DFT results

Ca4 Cu1 Ni3 in Pmm2; DFT-r2SCAN; calculated VBM–CBM gap 0.00 eV
Ag1 Hg1 I1 Te1 in R3m; DFT-HSE06; calculated VBM–CBM gap 0.68 eV
Eu1 F8 Y2 in Cm; DFT-r2SCAN; electron DOS mass m_de 0.58 mₑ; effective conduction band density of states (300 K) 1.1e+19 cm^-3; spacing of the two lowest conduction bands in the spin channel of the CBM 0.64 eV; exchange splitting between the conduction band minima of the two spin channels 0.10 eV; energy separation to the next valence band of the same spin 0.00 eV
Pb3WO6 in P21/c; DFT-r2SCAN; band gap E_g neglecting spin-orbit coupling (r2SCAN) 2.41 eV